Calculated properties

We ran ωB97X-D3(BJ) on gaseous W(CO)2(NH3)⁺ (quartet, cation of: amminedicarbonyltungsten) and found that its shortest center-to-ligand W-C distance is 1.970 Å, its longest W–C distance from the central atom to a ligand is 2.035 Å, its W–N interatomic distance is 2.267 Å, its angle C-W-C is 85 °, its smallest angle subtended at tungsten by its carbon and nitrogen neighbours is 105 ° and its θ_max(C–W–N) is 170 °. We ran ωB97X-D3(BJ) on gaseous WCp(CO)2⁺ (singlet, cation of: dicarbonyl(cyclopentadienyl)tungsten) (remark: a ground state's spin is unsure) and found that its shortest center-to-ligand W-C distance is 2.011 Å, its longest W–C distance from the central atom to a ligand is 2.379 Å, its angle C-W-C is 78 ° and its angle between the W–C bond and the W–Cp centroid vector is 118 °. We ran ωB97X-D3(BJ) on gaseous W(C2Me2)(CO)4 (name: (2-butyne)tetracarbonyltungsten) and found that its shortest center-to-ligand W-C distance is 2.012 Å, its longest W–C distance from the central atom to a ligand is 2.087 Å, its minimum C-W-C angle is 84 °, its largest C–W–C bond angle is 162 °, its smallest C-W-C2Me2 angle is 99 degrees and its largest C-W-C2Me2 angle is 130 degrees. When gaseous W(CO)4(N2)⁻ (doublet, anion of: tetracarbonyl(dinitrogen)tungsten) is calculated with ωB97X-D3(BJ), the shortest center-to-ligand W-C distance is 1.940 Å, the longest W–C distance from the central atom to a ligand is 2.034 Å, the r(W-N) (center to ligand) is 2.109 Å, the minimum C-W-C angle is 88 °, the largest C–W–C bond angle is 169 ° and the smallest angle subtended at tungsten by its carbon and nitrogen neighbours is 91 °. We ran ωB97X-D3(BJ) on gaseous W(CO)4⁻ (doublet, anion of: tetracarbonyltungsten) and found that its shortest center-to-ligand W-C distance is 1.928 Å, its longest W–C distance from the central atom to a ligand is 2.031 Å, its minimum C-W-C angle is 85 ° and its largest C–W–C bond angle is 174 °.